DFT results

Ti2V4O9 (P-3c1) was studied in r²SCAN+U, where its bulk modulus equals 209 GPa.